{"compound": "triclinic Au₄TeSeS₆", "space_group": "P1, triclinic", "method": "r²SCAN", "volume [Å³/atom]": 24.7}
{"compound": "tetragonal Cu₃Pd₂Ni₂Ti", "space_group": "P4mm, tetragonal", "method": "PET-OMat-S (machine-learned potential)", "volume [Å³/atom]": 12.8}
{"compound": "tetragonal Cs₂Cd₂SbBi", "space_group": "P4mm, tetragonal", "method": "HSE06", "volume [Å³/atom]": 38.1}
{"compound": "VNi2Si", "space_group": "P21/m", "system": "at 10 GPa", "method": "r²SCAN", "density of states within about 0.2 eV of the Fermi level [states/eV per atom]": 0.600}